We ran r²SCAN on CuNbF6 (space group P-31c) and found that its electron effective mass is 6.70 m0. We ran r²SCAN on Pb2YSbO6 (space group C2/c) and found that its electron effective mass is 0.45 m0. We ran r²SCAN+rVV10 on HgU2I6 (space group P-31m) and found that its electron effective mass is 4.60 m0. We ran r²SCAN on olshanskyite (Ca2[B3O3(OH)6](OH)·3H2O) and found that its electron effective mass is 0.57 m0. We ran r²SCAN+U on FeSnSbO6 (space group P42nm) and found that its electron effective mass is 5.30 m0. We ran r²SCAN+rVV10 on InCrS3 (space group P21/m) and found that its electron effective mass is 1.00 m0. When CsCoInF6 (space group Imma) is calculated with r²SCAN+U, the electron effective mass is 0.61 m0. We ran r²SCAN+rVV10 on Li2SrBr4 (space group C2/m) and found that its electron effective mass is 0.38 m0. We ran r²SCAN on Pa2O4Se (space group R-3m) and found that its electron effective mass is 5.00 m0. When TlGdSiS4 (space group P21) is calculated with r²SCAN+rVV10, the electron effective mass is 23.00 m0. When C15H12Br2N2 (space group P-1) is calculated with r²SCAN+rVV10, the electron effective mass is 2.90 m0. We ran r²SCAN+rVV10 on Na2Tl2OBr2 (space group I4/mmm) and found that its electron effective mass is 0.55 m0. We ran r²SCAN+U on ZnNiHfO4 (space group Imma) and found that its electron effective mass is 0.39 m0. We ran r²SCAN on YRuF6 (space group C2/m) and found that its electron effective mass is 9.80 m0. We ran r²SCAN on RbKZnF4 (space group I4mm) and found that its electron effective mass is 0.51 m0. We ran r²SCAN+rVV10 on BaSn3S4 (space group Pm) and found that its electron effective mass is 0.37 m0. We ran r²SCAN on Sr2(SeO4)F2 (space group C2/c) and found that its electron effective mass is 0.67 m0. We ran r²SCAN on HfTi2Ni4Sb4 (space group I-42m) and found that its electron effective mass is 1.20 m0. We ran r²SCAN+rVV10 on PbInS2Br (space group P21/m) and found that its electron effective mass is 0.45 m0. We ran r²SCAN on WO2(TeO3) (space group Cc) and found that its electron effective mass is 2.30 m0. We ran r²SCAN+U on RbHgCrF6 (space group P312) and found that its electron effective mass is 1.00 m0. When TlMnAuCl6 (space group C2) is calculated with r²SCAN+U+rVV10, the electron effective mass is 2.10 m0. When BaSrCa2Te4 (space group P2/m) is calculated with r²SCAN+rVV10, the electron effective mass is 0.40 m0. When NaTlW2O8 (space group P2/c) is calculated with r²SCAN, the electron effective mass is 4.50 m0. When RbYTe2 (space group P63/mmc) is calculated with r²SCAN+rVV10, the electron effective mass is 0.52 m0. When Rb3NpSb2Te6 (space group C2/m) is calculated with r²SCAN+rVV10, the electron effective mass is 0.64 m0. We ran r²SCAN+rVV10 on K2CaCuBr5 (space group Cmc21) and found that its electron effective mass is 0.35 m0. When Zn5In2S8 (space group I-4m2) is calculated with r²SCAN, the electron effective mass is 0.21 m0. We ran r²SCAN+U on Fr2RbMoF6 (space group Fm-3m) and found that its electron effective mass is 0.41 m0. We ran r²SCAN on svyatoslavite (CAS2) and found that its electron effective mass is 0.52 m0. We ran r²SCAN+rVV10 on Ba3Hf2S7 (space group Cmmm) and found that its electron effective mass is 0.29 m0. We ran r²SCAN+U on Fe15O16 (space group P1) and found that its electron effective mass is 7.80 m0.